Simulation summary

When FeCoNi10 (C2/m, no. 12) is calculated with MEAM (force field), the Hill-averaged shear modulus G_H is 87.50 GPa, the isotropic Young's modulus in the Voigt–Reuss–Hill (VRH) scheme is 227.2 GPa, the highest phonon frequency at q = 0 for the cell used in the calculation is 313.4 1/cm, the energy relative to the composition-weighted average of CoNi5 and FeNi5 in their Cmmm forms is 14.54 meV/atom, the Voigt-Reuss-Hill Poisson ratio ν_VRH is 0.298 and the polycrystalline P-wave velocity is 5.885 km/s. We ran SevenNet-0 (machine-learned potential) on Ca2Au2AsSb (P3m1) and found that its Hill-averaged shear modulus G_H is 13.35 GPa, its isotropic Young's modulus in the Voigt–Reuss–Hill (VRH) scheme is 36.54 GPa, its elastic constant C11 is 89.86 GPa, its elastic constant C12 is 67.27 GPa, its elastic constant C13 is 31.68 GPa and its elastic constant C33 is 40.16 GPa. We ran MACE-MPA-0 (machine-learned potential) on Hf3ZrO (Pm-3m, no. 221) and found that its Hill-averaged shear modulus G_H is 52.79 GPa, its isotropic Young's modulus in the Voigt–Reuss–Hill (VRH) scheme is 138.7 GPa, its elastic constant C11 is 156.4 GPa, its elastic constant C12 is 107.3 GPa, its elastic constant C44 is 87.61 GPa and its Voigt-Reuss-Hill Poisson ratio ν_VRH is 0.313. We ran PET-OMAD-S (machine-learned potential) on CaPtCuGa2 (I-4m2, no. 119) and found that its Hill-averaged shear modulus G_H is 18.65 GPa, its isotropic Young's modulus in the Voigt–Reuss–Hill (VRH) scheme is 51.99 GPa, its elastic constant C11 is 103.1 GPa, its elastic constant C12 is 52.37 GPa, its elastic constant C13 is 84.83 GPa and its elastic constant C33 is 132.0 GPa. When Au5Ni4 (I4/mmm) is calculated with EAM (force field), the Hill-averaged shear modulus G_H is 34.23 GPa, the isotropic Young's modulus in the Voigt–Reuss–Hill (VRH) scheme is 95.20 GPa, the elastic constant C11 is 201.4 GPa, the elastic constant C12 is 104.8 GPa, the elastic constant C13 is 134.7 GPa and the elastic constant C33 is 155.7 GPa. We ran PBEsol+D3(BJ)-ATM on chalcopyrite-type BeSiP2 and found that its Hill-averaged shear modulus G_H is 71.99 GPa, its isotropic Young's modulus in the Voigt–Reuss–Hill (VRH) scheme is 175.1 GPa, its elastic constant C11 is 172.9 GPa, its elastic constant C12 is 66.23 GPa, its elastic constant C13 is 67.85 GPa and its elastic constant C33 is 176.7 GPa. We ran SevenNet-l3i5 (machine-learned potential) on Mn2CoAl (P4mm) and found that its Hill-averaged shear modulus G_H is 81.02 GPa, its isotropic Young's modulus in the Voigt–Reuss–Hill (VRH) scheme is 212.2 GPa, its elastic constant C11 is 246.4 GPa, its elastic constant C12 is 188.4 GPa, its elastic constant C13 is 152.4 GPa and its elastic constant C33 is 213.8 GPa. We ran PET-OMat-S (machine-learned potential) on Cd2Zn4STe5 (Cm, no. 8) and found that its Hill-averaged shear modulus G_H is 18.88 GPa, its isotropic Young's modulus in the Voigt–Reuss–Hill (VRH) scheme is 49.22 GPa, its Voigt-Reuss-Hill Poisson ratio ν_VRH is 0.303, its polycrystalline P-wave velocity is 3.541 km/s, its isotropic aggregate V_S is 1.882 km/s and its Debye characteristic temperature from elastic data is 201.5 K.